First-principles data

crystal	case	method	remark	result
the reaction Ru(hfac)2(CO)2* → Ru(hfac)2(CO)* + CO* on Ru(0001) precovered with 15.7 Zn per nm²	1.59 nm² cell, hfac: hexafluoroacetylacetonate	harmonic transition-state theory on r2SCAN+rVV10//rev-vdW-DF2	the same calculation in rev-vdW-DF2 missed its lab check on clean surfaces' barriers; may be too fast, as any rise to the separated fragments isn't counted	log10 of the forward rate constant in s⁻¹ (200 °C) -4.0; log10 of the forward rate constant in s⁻¹ (300 °C) -1.1; log10 of the forward rate constant in s⁻¹ (400 °C) 1.0; log10 of the reaction probability per collision from the gas (300 °C) -14.4
SiH2Cl2* ⟶ SiH2Cl* + Cl* on a 8.7 nm⁻² Cl-precovered, Si-terminated NiSi2(111) surface	lateral cell area: 1.15 nm²	harmonic transition-state theory on optB88-vdW//rev-vdW-DF2	the same calculation in rev-vdW-DF2 missed its lab check on clean surfaces' barriers; the surface itself rearranges; the barrier may be too high, as the path starts above the reactants' lowest state; the layer rearranges into a higher form than its reference, and a lower one may exist	log10 of the forward rate constant in s⁻¹ (200 °C) -22.1; log10 of the forward rate constant in s⁻¹ (300 °C) -16.3; log10 of the forward rate constant in s⁻¹ (400 °C) -12.2
reaction Ti(CH3)CpCl2* → TiCpCl2* + CH3* on Al-terminated Al3Ti(110)	-	harmonic transition-state theory on r2SCAN+rVV10//rev-vdW-DF2	the same calculation in rev-vdW-DF2 missed its lab check on barriers; may include the slab's own magnetism	log10 of the forward rate constant in s⁻¹ (200 °C) 8.2; log10 of the forward rate constant in s⁻¹ (300 °C) 9.3; log10 of the forward rate constant in s⁻¹ (400 °C) 10.0; log10 of the backward rate constant in s⁻¹ (300 °C, per site at unit coverages) 1.0
reaction SiH2Cl2* → SiHCl2* + H* on Si-terminated PtSi(011) (axes b < a < c) precovered with 3.8 CH3 per nm²	lateral cell area: 1.58 nm²	harmonic transition-state theory on rev-vdW-DF2	this method missed its lab check on clean surfaces' barriers	log10 of the forward rate constant in s⁻¹ (200 °C) 9.8; log10 of the forward rate constant in s⁻¹ (300 °C) 10.2; log10 of the forward rate constant in s⁻¹ (400 °C) 10.5; log10 of the backward rate constant in s⁻¹ (300 °C, per site at unit coverages) -0.2; log10 of the reaction probability per collision from the gas (300 °C, if the layer doesn't block it) -2.1